| Formula | Case | Method | Remark | Migration barrier of the pair of substitutional Be and a vacancy on Rh sites (along [-101]) [eV] | Migration barrier of the pair of substitutional Be and a vacancy on Rh sites (along [1-21]) [eV] |
|---|---|---|---|---|---|
| in-plane Be diffusion at the Rh(111)/TiN(111) coincidence interface (Ti-terminated TiN) | 16:13 supercell match, relative rotation 13.9°, with the strain (-0.4% and -0.4%) applied to TiN | r2SCAN | this method missed its lab check; an idealized interface; metastable, as the host can rebuild around the defect | 1.43 | 1.43 |